First-principles data

## Zr2Al3C4 (P63/mmc), no spin
r²SCAN results
D_calc: 4.80 g/cm3
cohesive energy per atom: 6.46 eV per atom
electronic density of states at the Fermi level N(E_F): 0.102 per eV per atom
observed: Zr2Al3C4 (P63mc): density 4.73 g/cm³ (ceramic)

## LiSc6Ir5 (Immm)
r²SCAN results
D_calc: 10.21 g/cm3
ΔE vs. competing phases: 13 meV atom⁻¹
cohesive energy per atom: 6.10 eV per atom
electronic density of states at the Fermi level N(E_F): 0.37 per eV per atom

## Mg₂S₃Zn (Cc)
r²SCAN results
D_calc: 2.70 g/cm3
ΔE vs. competing phases: 29 meV atom⁻¹
cohesive energy per atom: 3.70 eV per atom

## Ag₃LiPd (C2/c)
r2SCAN+rVV10 results
D_calc: 9.17 g/cm3
ΔE vs. competing phases: 14 meV atom⁻¹
cohesive energy per atom: 3.26 eV per atom
electronic density of states at the Fermi level N(E_F): 0.26 per eV per atom

## Ta2TcOs (Fm-3m)
r²SCAN results
D_calc: 16.98 g/cm3
ΔE vs. competing phases: 11 meV atom⁻¹
cohesive energy per atom: 8.06 eV per atom
electronic density of states at the Fermi level N(E_F): 0.52 per eV per atom

## Dy₂Ir₃Mn (P6₃/mmc)
r²SCAN results
D_calc: 14.99 g/cm3
ΔE vs. competing phases: 15 meV atom⁻¹
electronic density of states at the Fermi level N(E_F): 0.65 per eV per atom

## Au₅MgSr (I4̄m2)
r²SCAN results
D_calc: 12.89 g/cm3
ΔE vs. competing phases: -3 meV atom⁻¹
cohesive energy per atom: 3.52 eV per atom
electronic density of states at the Fermi level N(E_F): 0.33 per eV per atom

## rubidium dichromate (C2/c)
r²SCAN results
D_calc: 3.29 g/cm3
ΔE vs. competing phases: -30 meV atom⁻¹
cohesive energy per atom: 4.61 eV per atom
observed: Rb2Cr2O7 (triclinic, P-1): density 3.125 g/cm³

## SeV₂ (P4/nmm)
r2SCAN+rVV10 results
D_calc: 6.30 g/cm3
ΔE vs. competing phases: 172 meV atom⁻¹
cohesive energy per atom: 4.73 eV per atom
electronic density of states at the Fermi level N(E_F): 0.51 per eV per atom

## matlockite-type SrClF (P4/nmm)
r2SCAN+rVV10 results
D_calc: 4.05 g/cm3
ΔE vs. competing phases: -63 meV atom⁻¹
cohesive energy per atom: 5.06 eV per atom

## lithium orthogermanate (Cmcm)
r²SCAN results
D_calc: 3.19 g/cm3
ΔE vs. competing phases: -32 meV atom⁻¹
cohesive energy per atom: 4.54 eV per atom

## AlAsSZn (R3m)
r2SCAN+rVV10 results
D_calc: 3.93 g/cm3
ΔE vs. competing phases: 2 meV atom⁻¹
cohesive energy per atom: 3.67 eV per atom